Calculated properties

formula	symmetry	case	functional	defect's deepest level by DD-RSH-CAM, from the nearer band edge [eV]
Zn4Se3S	P-43m	interstitial Mg	the study of a defect in DD-RSH-CAM (with r2SCAN's lattice and size correction)	0.17
AlGaP₂	P4̄m2, no. 115	Feᵢ	the study of a defect in DD-RSH-CAM (on r2SCAN's structures)	0.98